Computed values

crystal & symmetry & case & theory & lattice thermal conductivity within one 100 nm grain (a) [W/(m K)] & lattice thermal conductivity within one 100 nm grain (b) [W/(m K)] & lattice thermal conductivity within one 100 nm grain (c) [W/(m K)] \\
\hline
LiBaP & P6$_{3}$/mmc & at a temperature of 600 K & r²SCAN+rVV10 & 1.3 & 1.3 & 1.1 \\